Calculated properties

* intermetallic MgRh2Al (space group Fm-3m), neutral missing Mg atom, 32-atom cell: PBEsol+DMFT largest paramagnetic-state d-shell local moment at long times 0.049 μ_B, maximum equal-time d-shell moment 1.104 μ_B
* Co5Pd (space group P4/mmm): PBEsol+DMFT largest paramagnetic-state d-shell local moment at long times 1.046 μ_B, maximum equal-time d-shell moment 1.696 μ_B, effective mass enhancement 2.574